monoclinic Rh-Ag-Ga compound Rh₃AgGa₂ (P2/m) by optPBE-vdW => density of states within about 0.2 eV of the Fermi level 0.580 states/eV per atom
VB2 (R-3m), +1.6% uniaxial strain along [0001] by GGA-PBEsol => density of states within about 0.2 eV of the Fermi level 0.198 states/eV per atom, energy relative to the unstrained cell 3.799 meV/atom, uniaxial stress, positive in tension 8.856 GPa
hexagonal dihafnium sulfide (P6₃/mmc) by HSE03 (remark: doubtful) => density of states within about 0.2 eV of the Fermi level 0.375 states/eV per atom
orthorhombic Ca-In-Au-Al compound CaInAuAl (Cmc2₁) by optB88-vdW => density of states within about 0.2 eV of the Fermi level 0.342 states/eV per atom